Crystal; Symmetry; System; Theory; Remark; Result
rutile tin dioxide; -; In–In defect pair (In_Sn–In_Sn), charge +1, spin 3/2, about C1 symmetry, nucleus: Sn with 6 O at 2.01 to 2.16 Å, 5.17 Å from the atom with the most spin; HSE06; "a lower, rearranged state exists; a state with opposed spins is lower; the ground state is unsure; the isotropic part lacks core polarization"; "isotropic ¹¹⁹Sn hyperfine coupling a 39.8 MHz; axial ¹¹⁹Sn hyperfine coupling b (A∥ = a + 2b) 1.93 MHz"
In-Ga-Zn oxide (amorphous, 1:1:4 metal atomic ratio); -; "O atom (bonded to 1 In and 2 Zn; 3.34 Å from the defect) at an O vacancy holding one H (charge -1; as H on metal; the missing O was bonded to 1 In and 2 Zn; nearest metals Zn at 1.6 Å, Zn at 1.8 Å, In at 1.8 Å, Zn at 2.8 Å and In at 2.9 Å)"; r²SCAN; "not checked against measurements; a learned potential made the glass; metals trap two of the electrons, and in HSE06 such forms are almost never as stable as charge +1; without the cell's charged background, about 0.2 eV higher per unit of positive charge; with the core hole its sign may differ"; "initial-state O 1s binding-energy shift (relative to its element's mean in the defect-free film) -0.36 eV; initial-state O 1s binding-energy shift (relative to the same atom without the defect) -0.10 eV"
a shorted capacitor of wurtzite Al0.86Sc0.14N (0001) between WSi2(110) electrodes; -; 8 cation planes thick, ordered alloy with zigzag chains of the rarer cation, tetragonal WSi2 strained to fit the film, abrupt single-domain model; spin-polarized r²SCAN+rVV10 on geometries relaxed without spin; "the same calculation in HSE06 missed its lab check; the electrode is strained by up to 7.7%; an electrode reconstructed"; "electron barrier (interface that the polarization points away from) 1.64 eV; electron barrier (interface that the polarization points toward) 2.05 eV; hole barrier (interface that the polarization points away from) 2.38 eV; hole barrier (interface that the polarization points toward) 1.97 eV"
Ge(111), with one H on each top Ge atom; -; "etch step (*Ge)GeF3 + HF(g) + H2O(g) → *GeH + GeF4(g) + H2O(g) (HF breaking the last Ge-Ge back bond, with H2O as the proton's relay; once the site has reacted with 2 HF), 1.25 nm² cell"; HSE06-D3(BJ)//r²SCAN+rVV10; its k-points omit Γ, so the gap may be too wide; "calculated gap of the thin slab with its surface states (before the step) 1.85 eV; highest occupied level of the slab (before the step, relative to vacuum) -5.63 eV; lowest unoccupied level of the slab (before the step, relative to vacuum) -3.78 eV"
the reaction Ni(EtCp)2* → Ni(cyclo[C(CHCH3)CHCHCHCH])(EtCp)* + H* on Al/Ni-terminated NiAl(110) precovered with 4.9 C2H5 per nm²; -; 1.64 nm² cell; harmonic transition-state theory on r²SCAN+rVV10//rev-vdW-DF2; "the same calculation in rev-vdW-DF2 missed its lab check on clean surfaces' barriers; may be too fast, as any rise to the separated fragments isn't counted"; "log10 of the forward rate constant in s⁻¹ (200 °C) 2.7; log10 of the forward rate constant in s⁻¹ (300 °C) 4.5; log10 of the forward rate constant in s⁻¹ (400 °C) 5.8; log10 of the reaction probability per collision from the gas (300 °C, if the layer doesn't block it) -8.1"
Cl(ads) on the W (110) facet; -; Cl at its most stable site, 1.8 atoms/nm²; rev-vdW-DF2; -; "height of Cl above the clean surface's top atoms 1.93 Å; distance from Cl to the nearest W 2.49 Å; Bader charge of Cl -0.59 e"
In-Ga-O in the amorphous phase (In:Ga at. ratio 1:1); -; "Ga atom (with a share of the trapped electrons; neighbours O at 1.85, 1.89 and 1.96 Å; nearest metal In at 2.63 Å; 1.43 Å from the defect) at an O vacancy (charge 0; the missing O was bonded to 1 In and 2 Ga; nearest metals Ga at 1.4 Å, In at 1.9 Å, Ga at 2.2 Å, In at 3.6 Å and Ga at 3.7 Å)"; HSE06 on r²SCAN geometries; "such values missed their lab check; a learned potential made the glass"; "quadrupole coupling C_Q of ⁷¹Ga 24.5 MHz; field-gradient asymmetry η 0.60"
slab model of the orthorhombic Pca21 Hf₀.₅Zr₀.₅O₂ (010) surface (free-standing, 6 cation layers); -; polar c axis, Hf/Zr ordered in alternate planes, 2 × 1 lateral cell, clean slab, 2 substitutional La at Hf sites with 1 vacant O site per 53 Å² cell, dopants in the middle of the slab; r²SCAN+rVV10; "not checked against measurements; the doped film is only metastable"; "solution energy (taking up hexagonal La2O3 and giving off monoclinic HfO2) 0.080 eV per La; magnitude of the change on doping in the vacuum-level step 0.67 eV"
amorphous In-Zn oxide (In:Zn = 1:3); -; "Zn atom (bonded to 4 O; 3.66 Å from the defect) at interstitial H (charge -1; as H on metal; nearest metals Zn at 1.6 Å, Zn at 1.7 Å, Zn at 2.8 Å, Zn at 3.1 Å and Zn at 3.2 Å)"; r²SCAN; "not checked against measurements; a learned potential made the glass; usually not the lowest form at this charge; includes a lasting rearrangement of the glass; without the cell's charged background, about 0.2 eV higher per unit of positive charge; with the core hole its sign may differ"; "initial-state Zn 1s binding-energy shift (relative to its element's mean in the defect-free film) 0.02 eV; initial-state Zn 1s binding-energy shift (relative to the same atom without the defect) 0.00 eV"
F-43m GaSb containing 5.5×10²⁰ cm⁻³ of Ge_Sb defects (3.12% of Sb sites); -; periodic impurity array (q = 0), undoped r2SCAN+rVV10 latt. params., w/o SOC; LAK on r²SCAN geometries; the same calculation in HSE06 missed its lab check; calculated change in the band gap on doping (between the host-like band edges) -0.040 eV
rhombohedral lanthanum aluminate; R3̄c, No. 167; W incorporated on the La sublattice (W_La); DD-RSH-CAM; "spin-orbit coupling matters here, and is left out; less sure for a partly filled d or f shell; r2SCAN misplaces the host's 4f levels; the host's gap may be too wide"; "transition level above valence band (+3/+1) 3.07 eV; transition level below conduction band (+3/+1) 3.35 eV; transition level above valence band (+1/0) 4.48 eV; transition level below conduction band (+1/0) 1.94 eV; transition level above valence band (0/-1) 5.75 eV; transition level below conduction band (0/-1) 0.67 eV"
ordered In₀.₂₅Al₀.₇₅As; P4̄3m, No. 215; Pd incorporated on the In sublattice (Pd_In), ordered phase of the alloy; r²SCAN; this charge state isn't settled; "Bader charge of the Pd atom (defect charge +1) -0.06 e; Bader charge of the Pd atom (defect charge 0) -0.02 e; Bader charge of the Pd atom (defect charge -1) -0.07 e"
amorphous Ga-Zn oxide (Ga:Zn = 1:5); -; nearest metal to an H on metal at an O vacancy holding two H (charge +2); HSE06 ΔSCF on r²SCAN geometries; "not checked against measurements; a learned potential made the glass; without the cell's charged background, about 0.2 eV higher per unit of positive charge; some sites include a lasting rearrangement of the glass"; "core-level Ga 2p binding-energy shift (relative to its element's mean in the defect-free film, mean over 4 sites where that is Ga) 0.32 eV; core-level Ga 2p binding-energy shift (relative to its element's mean in the defect-free film, lowest of 4 sites where that is Ga) 0.14 eV; core-level Ga 2p binding-energy shift (relative to its element's mean in the defect-free film, highest of 4 sites where that is Ga) 0.46 eV"
Al substituted for one Ta atom 0.6 Å beneath the N-terminated (101̄1) surface of ε-TaN; -; -; rev-vdW-DF2; this method missed its lab check on pure metals; "substitution energy (Al taken from solid Al, Ta returned to solid Ta) 0.28 eV; segregation energy (from the like site 3.7 Å deep, negative if this site is favored) -1.56 eV"
gaseous Ta(SH)4; -; name: tetrakis(sulfanyl)tantalum; binary-encounter-Bethe (BEB) theory on G0W0 levels//ωB97X-D3(BJ); not checked against measurements; "total electron-impact ionization cross section at 50 eV 22.4 Å²; total electron-impact ionization cross section at 70 eV 22.5 Å²; total electron-impact ionization cross section at 100 eV 21.0 Å²; total electron-impact ionization cross section at 200 eV 15.7 Å²; total electron-impact ionization cross section at 500 eV 8.77 Å²; total electron-impact ionization cross section at 1000 eV 5.21 Å²"
In-Ga-Zn oxide (amorphous, 2:1:3 metal atomic ratio); -; O atom (bonded to 2 In, 1 Ga and 1 Zn at 1.89 to 2.30 Å), defect-free, melt-quenched sample 7; r²SCAN; "such values missed their lab check; a learned potential made the glass; the sign means little, as η is near 1"; "quadrupole coupling C_Q of ¹⁷O 1.20 MHz; field-gradient asymmetry η 0.96"